Relaxed structures from a DFT study of these cases:
- an As vacancy with added H near the interface of Al2O3 on Ga-terminated GaAs(001)
- an As vacancy near the interface of Al2O3 on Ga-terminated GaAs(001)

They can include metastable forms and reference structures, such as a clean host or a free molecule. Learned potentials proposed many of the starting structures, and made any amorphous part.

A periodic cell (Al56As47Ga56H3O95, charge +1, net moment 1 μB), relaxed in HSE06:
257
Lattice="11.3358 0 0 0 11.3358 0 -0.0466 0.1965 31.2178" pbc="T T T"
Ga 8.634 8.719 0.164
Ga 2.576 8.844 0.211
Ga 8.155 2.769 0.292
Ga 0.106 11.29 0.294
Ga 5.251 0.505 0.428
Ga 5.688 5.472 0.392
Ga 2.932 3.036 0.828
As 9.79 4.34 1.404
As 6.998 7.297 1.449
As 1.247 7.191 1.472
As 4.072 10.121 1.672
As 9.868 10.1 1.729
As 1.332 1.501 1.775
As 6.921 1.484 1.871
As 4.342 4.449 2.081
Ga 8.415 5.804 2.909
Ga 11.203 3.028 2.997
Ga 11.274 8.584 3.045
Ga 5.575 8.668 2.979
Ga 2.656 5.901 3.074
Ga 2.739 0.138 3.208
Ga 8.421 0.087 3.191
Ga 5.701 2.969 3.391
As 9.81 7.187 4.435
As 9.818 1.623 4.489
As 1.285 4.411 4.47
As 4.133 7.306 4.457
As 1.296 10.031 4.526
As 6.954 10.015 4.521
As 4.153 1.548 4.622
As 7.119 4.496 4.575
Ga 11.227 0.167 5.897
Ga 2.701 3.01 5.944
Ga 11.224 5.821 5.913
Ga 5.561 5.874 5.886
Ga 8.406 8.605 5.896
Ga 2.746 8.678 5.947
Ga 5.575 0.122 5.992
Ga 8.465 3.028 5.979
As 7.009 1.589 7.341
As 4.152 4.445 7.307
As 1.312 7.253 7.334
As 9.814 10.068 7.298
As 1.29 1.572 7.351
As 9.849 4.435 7.401
As 6.965 7.259 7.35
As 4.127 10.078 7.403
Ga 8.425 0.153 8.736
Ga 5.562 3.014 8.727
Ga 2.746 5.851 8.744
Ga 2.687 0.161 8.804
Ga 11.232 2.983 8.794
Ga 8.396 5.866 8.772
Ga 5.562 8.672 8.794
Ga 11.237 8.688 8.756
As 4.146 1.593 10.147
As 1.327 4.432 10.143
As 9.817 1.543 10.204
As 6.977 4.434 10.154
As 4.121 7.277 10.207
As 9.809 7.305 10.194
As 7.008 10.103 10.163
As 1.251 10.097 10.263
Ga 5.592 0.191 11.548
Ga 2.702 2.989 11.539
Ga 8.374 2.986 11.547
Ga 11.251 5.856 11.546
Ga 5.582 5.869 11.574
Ga 8.405 8.736 11.637
Ga 11.161 0.163 11.748
Ga 2.694 8.674 11.665
As 4.097 4.444 12.901
As 9.884 4.361 12.902
As 6.926 1.649 12.989
As 7.013 7.28 13.003
As 4.213 10.113 12.983
As 1.353 1.609 13.053
As 1.232 7.242 13.085
As 9.642 10.163 13.251
Ga 8.497 5.793 14.246
Ga 2.899 0.252 14.406
Ga 5.398 3.03 14.352
Ga 11.304 3.086 14.447
Ga 2.728 5.76 14.389
Ga 5.641 8.738 14.458
Ga 11.167 8.71 14.531
Ga 8.175 0.366 14.684
As 6.957 4.476 15.56
As 4.152 7.185 15.729
As 1.497 10.084 15.712
As 9.894 1.742 15.904
As 9.87 6.974 15.875
As 4.188 1.64 16.019
As 1.469 4.315 15.963
Ga 6.481 0.72 16.52
Ga 0.103 0.209 17.002
Ga 8.32 3.244 17.078
Ga 5.583 5.771 17.076
H 5.566 9.86 17.149
Ga 2.689 8.461 17.158
Ga 0.327 5.976 17.329
Ga 2.401 2.685 17.636
O 5.974 10.575 17.654
O 7.112 1.991 17.882
Ga 8.642 6.554 17.908
O 1.055 7.684 17.864
H 4.879 4.785 18.087
O 6.777 6.906 18.088
O 1.271 1.202 18.212
O 8.912 4.569 18.316
O 10.955 10.422 18.401
O 3.967 8.86 18.471
Al 0.083 8.767 18.942
O 0.093 5.074 18.963
O 9.735 7.612 19.018
O 2.796 3.832 19.07
Al 5.603 10.55 19.357
O 1.616 9.795 19.631
Al 0.884 11.412 19.611
Al 7.139 2.111 19.655
Al 10.086 3.966 19.656
Al 6.214 7.405 19.724
Al 3.232 9.367 19.944
O 8.931 2.309 20.022
O 6.787 0.353 20.077
O 6.438 3.75 20.107
Al 4.354 3.867 20.142
Al 1.436 4.721 20.176
O 6.333 9.15 20.165
O 4.144 10.863 20.303
O 0.26 3.094 20.394
O 5.046 6.208 20.353
O 1.917 6.695 20.39
O 7.662 6.752 20.518
O 4.466 2.23 20.648
Al 9.2 7.646 20.719
O 11.156 8.507 20.764
O 10.782 11.362 20.766
Al 7.41 5.03 20.91
O 1.877 0.891 21.003
O 9.187 4.729 21.011
Al 3.506 6.591 21.133
Al 9.636 1.277 21.241
Al 7.403 10.399 21.24
Al 3.638 0.917 21.316
O 3.131 4.698 21.293
O 3.865 8.405 21.259
O 8.785 9.288 21.26
Al 0.598 7.031 21.55
Al 0.915 2.179 21.748
O 0.428 5.235 21.735
Al 10.412 9.887 21.673
O 8.457 0.327 22.12
O 9.962 6.978 22.233
Al 10.105 5.127 22.517
Al 4.994 9.019 22.504
O 10.678 1.849 22.588
O 6.819 5.088 22.575
O 6.372 10.184 22.715
O 1.967 2.929 22.927
O 3.513 6.524 22.99
O 6.105 7.716 23.04
O 4.015 0.566 23.08
Al 2.881 4.519 23.118
O 6.664 2.023 23.23
O 1.038 7.636 23.161
Al 5.409 6.035 23.321
O 9.029 3.788 23.432
O 10.796 9.822 23.359
O 4.598 4.355 23.531
Al 7.246 3.682 23.572
Al 7.674 0.345 23.745
O 3.705 9.246 23.714
Al 10.665 7.461 23.943
Al 2.609 7.784 23.983
Al 5.237 1.424 24.082
Al 9.863 2.385 24.059
O 10.714 5.688 24.142
Al 7.23 8.714 24.097
O 1.54 0.695 24.264
Al 3.038 10.849 24.343
O 8.272 10.117 24.423
Al 0.403 10.714 24.534
Al 1.557 2.647 24.68
O 8.797 7.746 24.692
O 2.067 4.485 24.772
O 8.744 1.331 24.858
O 6.402 0.412 25.121
O 11.149 2.994 25.051
O 5.279 6.204 25.059
O 1.747 9.675 25.053
O 4.52 2.519 25.243
O 6.752 4.095 25.188
Al 4.954 4.332 25.3
Al 10.873 4.696 25.531
Al 9.502 9.377 25.48
O 11.002 8.153 25.61
O 6.136 8.891 25.563
O 2.297 7.134 25.665
O 4.003 11.367 25.762
O 10.59 10.786 25.858
Al 5.841 7.274 26.295
Al 1.303 8.474 26.3
Al 5.627 10.471 26.294
Al 7.747 1.127 26.425
O 2.002 2.245 26.407
O 9.352 5.087 26.38
Al 2.273 5.415 26.427
Al 3.677 1.674 26.495
Al 8.942 7.079 26.532
O 3.879 4.67 26.637
Al 7.559 4.539 26.734
O 7.321 6.473 26.778
O 0.546 5.109 26.896
O 7.897 2.748 27.052
O 8.857 8.899 27.064
O 6.636 11.453 27.548
O 4.652 7.221 27.574
Al 10.498 11.082 27.592
O 9.012 0.645 27.825
Al 0.819 2.295 27.785
O 6.07 4.516 27.828
O 2.063 9.043 27.793
O 4.763 9.831 27.759
O 9.884 6.901 28.034
O 0.655 0.558 28.058
O 4.35 1.655 28.097
O 10.614 3.107 28.055
Al 10.312 5.144 28.16
Al 4.477 5.508 28.174
O 2.667 5.638 28.41
Al 3.721 8.511 28.366
Al 8.955 2.638 28.467
O 10.984 9.682 28.512
Al 4.812 11.301 28.7
O 8.568 4.488 28.8
Al 9.621 8.55 28.774
Al 1.41 10.379 28.926
O 1.89 2.917 29.047
O 3.017 11.332 29.25
Al 7.662 11.439 29.196
Al 6.865 4.811 29.345
Al 3.156 1.761 29.443
Al 1.699 4.722 29.538
O 0.022 5.32 29.636
O 8.384 9.825 29.691
O 5.386 5.799 29.776
O 8.225 1.841 29.901
O 3.52 8.474 30.049
O 5.978 11.441 30.023
H 10.714 0.941 30.353
O 9.761 7.747 30.484
O 1.177 10.183 30.7
O 3.98 2.035 30.953
O 6.911 4.291 31.002
O 2.242 4.627 31.128
Ga 10.829 6.301 31.167

A periodic cell (Al56As47Ga56H2O95, charge +3), relaxed in r2SCAN:
256
Lattice="11.3358 0 0 0 11.3358 0 -0.0466 0.1965 31.2178" pbc="T T T"
Ga 8.636 8.716 0.178
Ga 2.591 8.836 0.226
Ga 8.169 2.755 0.303
Ga 0.109 11.28 0.298
Ga 5.268 0.5 0.434
Ga 5.687 5.457 0.415
Ga 2.948 3.029 0.842
As 9.807 4.325 1.407
As 1.267 7.175 1.478
As 7.006 7.281 1.454
As 4.092 10.111 1.677
As 9.883 10.086 1.736
As 1.347 1.486 1.771
As 6.942 1.463 1.879
As 4.356 4.429 2.102
Ga 8.427 5.785 2.892
Ga 11.22 3.008 2.982
Ga 5.588 8.649 2.968
Ga 11.29 8.566 3.029
Ga 2.669 5.879 3.064
Ga 2.752 0.121 3.194
Ga 8.44 0.066 3.183
Ga 5.721 2.945 3.383
As 9.829 7.164 4.422
As 9.84 1.598 4.484
As 1.303 4.384 4.463
As 4.151 7.279 4.451
As 1.315 10.009 4.514
As 6.979 9.986 4.512
As 4.17 1.525 4.612
As 7.138 4.471 4.565
Ga 5.602 0.096 5.949
Ga 11.249 0.139 5.87
Ga 2.719 2.982 5.917
Ga 8.484 3.003 5.948
Ga 5.576 5.84 5.859
Ga 11.239 5.793 5.878
Ga 2.761 8.65 5.914
Ga 8.425 8.571 5.87
As 1.314 1.539 7.336
As 7.025 1.564 7.315
As 4.17 4.41 7.295
As 1.332 7.217 7.308
As 6.988 7.212 7.332
As 9.837 10.035 7.277
As 9.871 4.402 7.374
As 4.162 10.045 7.357
Ga 2.741 0.126 8.737
Ga 8.452 0.135 8.679
Ga 5.571 2.968 8.693
Ga 11.255 2.959 8.75
Ga 2.756 5.811 8.705
Ga 8.418 5.812 8.732
Ga 5.576 8.631 8.732
Ga 11.252 8.64 8.707
As 4.162 1.548 10.141
As 1.344 4.391 10.121
As 6.994 4.376 10.135
As 7.029 10.069 10.099
As 9.837 1.515 10.168
As 4.141 7.246 10.164
As 9.833 7.244 10.159
As 1.32 10.043 10.183
Ga 5.617 0.114 11.482
Ga 2.71 2.948 11.511
Ga 8.404 2.946 11.526
Ga 5.588 5.825 11.5
Ga 11.267 5.803 11.514
Ga 8.42 8.701 11.529
Ga 11.279 0.148 11.6
Ga 2.692 8.605 11.613
As 4.111 4.417 12.849
As 9.878 4.333 12.896
As 7.067 7.233 12.942
As 1.343 1.58 13.04
As 6.907 1.564 13.002
As 4.198 10.102 12.961
As 1.253 7.173 13.064
As 9.842 10.045 13.066
Ga 5.302 8.334 14.144
Ga 8.67 0.47 14.214
Ga 5.456 3.082 14.304
Ga 8.552 5.795 14.266
Ga 2.849 0.204 14.405
Ga 11.242 3.024 14.442
Ga 2.688 5.653 14.367
Ga 11.249 8.641 14.545
As 6.976 4.493 15.53
As 4.082 7.073 15.77
As 1.526 10.047 15.752
As 3.942 1.91 15.873
As 9.817 7.046 15.899
As 9.801 1.661 15.992
As 1.331 4.32 15.97
Ga 0.095 0.147 17.023
Ga 5.768 1.114 17.066
Ga 8.232 3.28 17.125
Ga 5.599 5.723 17.086
Ga 2.699 8.423 17.229
Ga 0.247 6.009 17.36
O 5.816 10.782 17.585
Ga 2.219 2.791 17.719
O 1.033 7.68 17.861
O 6.956 2.187 18.011
H 4.883 4.698 18.025
Ga 8.622 6.566 17.968
O 6.752 6.875 18.065
O 1.213 1.224 18.205
O 8.912 4.579 18.301
O 10.939 10.396 18.411
O 3.962 8.622 18.541
O 0.077 5.077 18.968
Al 0.107 8.768 18.985
O 2.769 3.911 19.082
O 9.75 7.585 19.056
Al 5.678 10.598 19.273
O 1.665 9.814 19.579
Al 0.91 11.427 19.642
Al 10.07 3.975 19.694
Al 6.133 7.442 19.679
Al 7.063 2.181 19.818
Al 3.283 9.37 19.945
O 6.807 0.402 20.113
O 8.903 2.358 20.055
O 6.372 9.184 20.077
O 6.43 3.847 20.194
Al 4.389 3.969 20.172
Al 1.425 4.769 20.216
O 4.179 10.883 20.216
O 4.989 6.176 20.296
O 0.254 3.105 20.404
O 1.902 6.733 20.411
O 4.523 2.258 20.519
O 7.604 6.808 20.5
Al 9.162 7.659 20.748
O 11.181 8.557 20.786
O 10.8 11.39 20.76
O 1.921 0.931 20.971
O 9.18 4.801 21.012
Al 7.407 5.112 20.973
Al 3.495 6.626 21.154
Al 7.403 10.417 21.233
Al 3.7 0.94 21.254
Al 9.646 1.303 21.251
O 3.114 4.719 21.317
O 3.924 8.428 21.275
O 8.785 9.307 21.259
Al 0.583 7.069 21.582
O 0.412 5.263 21.742
Al 10.4 9.925 21.694
Al 0.934 2.189 21.763
O 8.489 0.327 22.128
O 9.955 7.01 22.252
Al 10.099 5.147 22.544
O 10.695 1.861 22.597
O 6.844 5.155 22.635
Al 5.009 9.058 22.553
O 6.362 10.239 22.691
O 1.976 2.951 22.938
O 4.025 0.596 23.037
O 3.518 6.557 23.008
Al 2.883 4.541 23.146
O 6.117 7.743 23.063
O 6.664 2.052 23.198
O 1.037 7.653 23.191
O 9.035 3.794 23.422
Al 5.406 6.068 23.365
O 10.803 9.855 23.371
O 4.607 4.379 23.535
Al 7.251 3.702 23.588
Al 7.676 0.329 23.743
O 3.706 9.272 23.736
Al 10.666 7.472 23.98
Al 2.608 7.81 24.02
Al 5.243 1.441 24.065
Al 9.869 2.39 24.069
Al 7.26 8.675 24.149
O 10.72 5.699 24.162
O 1.545 0.717 24.264
Al 3.035 10.875 24.344
O 8.276 10.103 24.429
Al 0.404 10.736 24.556
Al 1.564 2.662 24.697
O 8.805 7.73 24.721
O 2.072 4.506 24.792
O 8.741 1.333 24.856
O 6.4 0.422 25.108
O 11.152 3.004 25.063
O 5.27 6.217 25.096
O 1.747 9.692 25.077
O 4.517 2.529 25.233
O 6.751 4.097 25.206
Al 4.951 4.335 25.318
Al 9.506 9.391 25.519
Al 10.876 4.704 25.555
O 11.005 8.173 25.637
O 6.142 8.891 25.584
O 2.304 7.149 25.696
O 4.003 11.381 25.761
O 10.588 10.808 25.88
Al 5.841 7.282 26.336
Al 1.307 8.491 26.334
Al 5.623 10.478 26.296
Al 7.751 1.135 26.43
O 2.009 2.259 26.422
O 9.351 5.09 26.399
Al 3.687 1.688 26.503
Al 2.277 5.428 26.46
Al 8.943 7.072 26.565
O 3.879 4.66 26.664
Al 7.558 4.538 26.752
O 7.32 6.472 26.807
O 0.549 5.118 26.921
O 7.91 2.753 27.064
O 8.849 8.899 27.089
O 6.642 11.454 27.549
O 4.656 7.213 27.61
Al 10.514 11.103 27.617
O 9.019 0.652 27.848
Al 0.835 2.308 27.807
O 2.073 9.046 27.828
O 4.76 9.832 27.763
O 6.076 4.507 27.856
O 0.676 0.568 28.082
O 4.36 1.656 28.107
O 10.626 3.111 28.075
O 9.896 6.903 28.061
Al 10.321 5.143 28.189
Al 4.481 5.497 28.204
O 2.67 5.649 28.44
Al 3.732 8.508 28.391
Al 8.966 2.635 28.485
O 10.99 9.692 28.528
Al 4.817 11.297 28.712
O 8.581 4.485 28.836
Al 9.63 8.555 28.794
Al 1.423 10.386 28.947
O 1.906 2.927 29.076
Al 7.67 11.435 29.206
O 3.03 11.333 29.287
Al 6.875 4.801 29.375
Al 3.174 1.768 29.46
Al 1.713 4.727 29.572
O 0.032 5.317 29.664
O 8.393 9.821 29.709
O 5.389 5.789 29.807
O 8.227 1.838 29.921
O 5.988 11.434 30.034
O 3.555 8.467 30.082
H 10.713 0.929 30.368
O 9.775 7.748 30.511
O 1.182 10.167 30.722
O 4.008 2.044 30.97
O 6.915 4.277 31.038
O 2.252 4.637 31.17
Ga 10.837 6.3 31.181

A periodic cell (Al56As47Ga56H2O95, charge +1), relaxed in r2SCAN:
256
Lattice="11.3358 0 0 0 11.3358 0 -0.0466 0.1965 31.2178" pbc="T T T"
Ga 8.639 8.725 0.176
Ga 2.59 8.843 0.22
Ga 8.164 2.77 0.303
Ga 0.112 11.292 0.297
Ga 5.264 0.512 0.436
Ga 5.685 5.474 0.403
Ga 2.944 3.043 0.839
As 9.801 4.343 1.409
As 1.261 7.193 1.479
As 7.002 7.299 1.454
As 4.084 10.126 1.675
As 9.878 10.105 1.735
As 1.342 1.504 1.773
As 6.933 1.484 1.88
As 4.35 4.45 2.095
Ga 8.423 5.807 2.909
Ga 11.214 3.029 2.999
Ga 11.285 8.588 3.044
Ga 5.584 8.672 2.983
Ga 2.666 5.902 3.08
Ga 2.747 0.141 3.206
Ga 8.432 0.091 3.196
Ga 5.713 2.97 3.395
As 9.821 7.192 4.435
As 9.83 1.626 4.495
As 1.293 4.412 4.475
As 4.143 7.309 4.462
As 1.308 10.036 4.527
As 6.967 10.018 4.525
As 4.161 1.551 4.623
As 7.128 4.498 4.577
Ga 11.241 0.169 5.897
Ga 2.71 3.01 5.944
Ga 11.23 5.822 5.91
Ga 5.571 5.876 5.886
Ga 8.418 8.61 5.895
Ga 2.754 8.681 5.945
Ga 5.585 0.126 5.988
Ga 8.476 3.034 5.978
As 7.019 1.594 7.338
As 4.16 4.446 7.307
As 1.319 7.254 7.332
As 6.975 7.262 7.347
As 9.828 10.071 7.299
As 1.3 1.573 7.355
As 9.857 4.439 7.403
As 4.138 10.081 7.398
Ga 8.443 0.166 8.73
Ga 5.567 3.012 8.723
Ga 2.746 5.846 8.738
Ga 2.704 0.162 8.8
Ga 11.239 2.984 8.793
Ga 8.405 5.873 8.768
Ga 5.572 8.677 8.783
Ga 11.247 8.687 8.755
As 1.333 4.428 10.142
As 6.991 4.431 10.144
As 7.024 10.108 10.148
As 9.825 1.549 10.208
As 4.158 1.589 10.15
As 4.125 7.283 10.192
As 9.817 7.308 10.194
As 1.258 10.106 10.258
Ga 5.648 0.215 11.537
Ga 2.705 2.979 11.538
Ga 5.569 5.844 11.537
Ga 11.256 5.854 11.541
Ga 8.381 2.987 11.557
Ga 2.68 8.666 11.645
Ga 8.443 8.782 11.627
Ga 11.166 0.165 11.758
As 4.099 4.439 12.886
As 9.89 4.368 12.902
As 7.062 7.257 12.95
As 6.947 1.655 13.008
As 4.196 10.171 12.961
As 1.362 1.602 13.059
As 1.23 7.243 13.077
As 9.65 10.183 13.272
Ga 5.315 8.406 14.129
Ga 5.394 3.028 14.349
Ga 8.517 5.783 14.28
Ga 11.3 3.076 14.449
Ga 2.694 5.721 14.364
Ga 2.894 0.277 14.473
Ga 11.178 8.714 14.541
Ga 8.147 0.371 14.757
As 6.963 4.463 15.541
As 4.115 7.128 15.742
As 1.52 10.066 15.739
As 9.896 1.742 15.912
As 9.851 7.005 15.885
As 4.217 1.663 16.02
As 1.456 4.315 15.962
Ga 6.445 0.578 16.614
Ga 0.103 0.202 17.001
Ga 8.305 3.235 17.079
Ga 5.617 5.754 17.06
Ga 2.695 8.431 17.205
Ga 0.302 5.969 17.323
Ga 2.423 2.677 17.628
O 5.841 10.573 17.614
O 1.029 7.669 17.843
O 7.117 2.009 17.885
Ga 8.638 6.553 17.933
H 4.842 4.811 18.034
O 6.771 6.9 18.061
O 1.273 1.206 18.202
O 8.9 4.577 18.306
O 10.948 10.415 18.392
O 3.928 8.539 18.566
Al 0.09 8.763 18.945
O 0.086 5.063 18.952
O 9.747 7.605 19.033
O 2.809 3.829 19.057
Al 5.666 10.611 19.279
O 1.65 9.794 19.572
Al 0.901 11.407 19.605
Al 7.145 2.13 19.656
Al 10.075 3.963 19.659
Al 6.158 7.455 19.674
Al 3.263 9.344 19.933
O 8.946 2.335 20.026
O 6.812 0.394 20.114
O 6.423 3.77 20.097
Al 4.357 3.864 20.155
Al 1.432 4.723 20.177
O 6.329 9.188 20.159
O 4.162 10.855 20.233
O 0.27 3.098 20.399
O 5.049 6.214 20.364
O 1.903 6.701 20.384
O 7.626 6.787 20.482
O 4.469 2.229 20.67
Al 9.168 7.651 20.723
O 11.179 8.538 20.769
O 10.79 11.369 20.751
Al 7.383 5.07 20.892
O 1.889 0.876 20.998
O 9.17 4.764 20.995
Al 3.498 6.608 21.118
Al 9.644 1.282 21.24
Al 7.396 10.407 21.236
Al 3.657 0.88 21.286
O 3.117 4.702 21.28
O 3.85 8.422 21.3
O 8.782 9.295 21.268
Al 0.592 7.047 21.549
Al 0.932 2.172 21.746
O 0.417 5.245 21.734
Al 10.41 9.902 21.675
O 8.482 0.323 22.132
O 9.953 6.994 22.232
Al 10.093 5.136 22.511
Al 4.996 9.036 22.52
O 10.694 1.844 22.592
O 6.829 5.108 22.571
O 6.385 10.193 22.736
O 1.972 2.936 22.927
O 3.502 6.515 22.985
O 6.107 7.724 23.039
O 4.021 0.538 23.067
Al 2.879 4.53 23.107
O 6.668 2.027 23.209
O 1.035 7.64 23.17
Al 5.407 6.044 23.303
O 9.033 3.787 23.418
O 10.798 9.84 23.364
O 4.603 4.351 23.506
Al 7.248 3.686 23.553
Al 7.678 0.348 23.744
O 3.718 9.237 23.753
Al 10.659 7.467 23.949
Al 2.614 7.774 23.985
Al 5.235 1.43 24.053
Al 9.871 2.387 24.056
O 10.707 5.693 24.146
Al 7.236 8.727 24.088
O 1.549 0.711 24.274
O 8.275 10.129 24.442
Al 3.039 10.844 24.356
Al 0.401 10.735 24.539
Al 1.566 2.652 24.681
O 8.798 7.752 24.693
O 2.077 4.495 24.774
O 8.743 1.344 24.863
O 5.266 6.202 25.048
O 6.395 0.427 25.119
O 11.154 2.999 25.056
O 1.737 9.69 25.07
O 4.504 2.517 25.22
O 6.745 4.086 25.178
Al 4.941 4.329 25.279
Al 10.872 4.702 25.536
Al 9.502 9.387 25.495
O 10.999 8.155 25.624
O 6.138 8.896 25.56
O 2.303 7.137 25.674
O 3.995 11.364 25.781
O 10.59 10.8 25.868
Al 5.835 7.277 26.281
Al 1.305 8.478 26.309
Al 5.625 10.473 26.292
Al 7.745 1.138 26.425
O 2.009 2.262 26.417
O 9.349 5.082 26.39
Al 2.279 5.416 26.43
Al 3.682 1.679 26.496
Al 8.94 7.08 26.536
O 3.889 4.661 26.643
Al 7.549 4.539 26.718
O 7.316 6.47 26.764
O 0.549 5.116 26.904
O 7.902 2.758 27.064
O 8.85 8.903 27.076
O 4.658 7.215 27.574
Al 10.508 11.097 27.601
O 6.637 11.459 27.555
O 9.017 0.654 27.84
Al 0.831 2.306 27.794
O 6.085 4.516 27.844
O 2.071 9.04 27.808
O 4.772 9.827 27.768
O 9.881 6.903 28.045
O 0.67 0.566 28.07
O 4.361 1.664 28.101
O 10.623 3.111 28.068
Al 10.316 5.146 28.175
Al 4.489 5.503 28.179
O 2.678 5.645 28.421
Al 3.732 8.505 28.373
Al 8.962 2.643 28.481
O 10.987 9.69 28.521
Al 4.825 11.304 28.702
O 8.591 4.489 28.844
Al 9.623 8.555 28.78
Al 1.421 10.383 28.932
O 1.899 2.926 29.065
Al 7.669 11.442 29.204
O 3.029 11.336 29.267
Al 6.882 4.814 29.363
Al 3.171 1.77 29.452
Al 1.713 4.731 29.553
O 0.035 5.329 29.648
O 8.39 9.827 29.702
O 5.396 5.808 29.788
O 8.226 1.843 29.916
O 5.986 11.444 30.034
O 3.539 8.466 30.064
H 10.72 0.938 30.36
O 9.771 7.753 30.498
O 1.183 10.179 30.71
O 4 2.051 30.963
O 6.906 4.285 31.024
O 2.255 4.643 31.149
Ga 10.838 6.307 31.176
